Simulation summary

| crystal | case | method | remark | result |
|---|---|---|---|---|
| SiMeCl3 adsorbed on amorphous SiO2 with 4.1 OH per nm² | coverage 0.69 per nm², intact | r2SCAN+rVV10 | this method missed its lab check; one small patch, and a learned potential made the glass; the surface is metastable, as it has a lower form | E_ads (negative for stable adsorption) -0.70 eV |
| BCl3 adsorbed on fluorinated α-Al2O3(0001), with 15.3 bridging F per nm² | coverage 0.73 per nm², intact | HSE06-D3//r2SCAN+rVV10 | not checked against measurements | E_ads (negative for stable adsorption) -0.39 eV |
| Mo/N-terminated β-Mo2N(001) with adsorbed NO | - | rev-vdW-DF2 | this method missed its lab check | adsorption energy (negative values indicate binding) -3.77 eV; E_form (ref. NH3(g), H2O(g), H2(g)) 0.44 eV |
| PH3 on hydroxylated β-Ga2O3(010) carrying 5.8 on-top and 5.8 bridging OH groups per square nanometre | adsorbed without dissociation, 0.73/nm² | ωB97M-V//r2SCAN+rVV10 | not checked against measurements | E_ads (negative for stable adsorption) -0.45 eV |
| SiH2Cl2 on non-crystalline Si3N4 with surface densities of 4.3 NH2 and 4.3 NH per nm² | adsorbed without dissociation, 0.86/nm² | ωB97M-V//r2SCAN+rVV10 | not checked against measurements; one small patch, and a learned potential made the glass; the surface is metastable, as it has a lower form | E_ads (negative for stable adsorption) -0.95 eV |
| HCl/H(1 ML, fcc)/Ru(0001) | adsorbed without dissociation, 0.99/nm² | RPA@PBEsol//r2SCAN+rVV10 | not checked against measurements | E_ads (negative for stable adsorption) -0.10 eV |
| atomic H adsorbed on hydroxylated monoclinic ZrO2(-111), with 2.3 terminal OH, 2.3 bridging OH and 2.3 H2O per nm² | coverage of 0.75 nm⁻² | ωB97M-V//r2SCAN+rVV10 | not checked against measurements | E_ads (negative for stable adsorption) -0.77 eV; adsorption energy with respect to 1/2 H2(g) 1.58 eV |
| atomic Cl adsorbed on Si(111), with one Cl on each top Si atom | coverage 0.87 per nm² | ωB97M-V//r2SCAN+rVV10 | not checked against measurements; a bond of the surface opens | E_ads (negative for stable adsorption) -0.26 eV; adsorption energy with respect to 1/2 Cl2(g) 0.99 eV |
| BI3 adsorbed on Mo(321) | - | RPBE//rev-vdW-DF2 | the same calculation in rev-vdW-DF2 missed its lab check; an adsorbate has partly split; some starts fell apart, so it may be short-lived | adsorption energy (negative values indicate binding) -0.75 eV; E_form (ref. HI(g), BH3(g), H2(g)) -2.21 eV |
| PH3 adsorbed on bare Cu(100) | coverage 0.99 per nm², intact | rev-vdW-DF2 | the same calculation in r2SCAN+rVV10 missed its lab check | E_ads (negative for stable adsorption) -0.85 eV |
| Al(CH3)3 adsorbed on Rh(111) precovered with 3.0 CH3 per nm² | 1.01 nm² cell | r2SCAN+rVV10//rev-vdW-DF2 | the same calculation in rev-vdW-DF2 missed its lab check on clean surfaces; the search may have missed a lower arrangement of the layer; the slab's lower magnetic state isn't used | adsorption energy (negative values indicate binding) -2.38 eV; adsorption energy penalty vs. the clean surface (positive = weaker binding) 0.27 eV |
| tricarbonyl(2,3-dimethylbutadiene)ruthenium adsorbed on Si0.5Ge0.5(100)-(2×1), with one H on each dimer atom | adsorbed without dissociation, 0.82/nm² | r2SCAN+rVV10 | not checked against measurements; one random arrangement of the alloy | E_ads (negative for stable adsorption) -0.58 eV |
| SiH3(NEt2) adsorbed on hydroxylated anatase TiO2(001), with 4.7 terminal OH per nm² | adsorbed without dissociation, 0.78/nm² | rev-vdW-DF2//r2SCAN+rVV10 | not checked against measurements; the real surface's reconstruction is left out; at best metastable, as a reacted form is lower in r2SCAN+rVV10 | E_ads (negative for stable adsorption) -0.51 eV |
| HCl adsorbed on a free monolayer of MoS2 | coverage 0.72 per nm², intact | RPA@PBEsol//r2SCAN+rVV10 | not checked against measurements | E_ads (negative for stable adsorption) -0.10 eV |
| W(NtBu)2(NMe2)2 adsorbed on a free sheet of graphene | adsorbed without dissociation, 0.77/nm² | RPBE-D3//r2SCAN+rVV10 | not checked against measurements | E_ads (negative for stable adsorption) -0.83 eV |
| H2S adsorbed on fluorinated bixbyite Y2O3(111) with 3.1 bridging F per nm² | adsorbed without dissociation, 0.52/nm² | RPBE-D3//r2SCAN+rVV10 | not checked against measurements; at best metastable, as a reacted form is lower in r2SCAN+rVV10 | E_ads (negative for stable adsorption) -0.64 eV |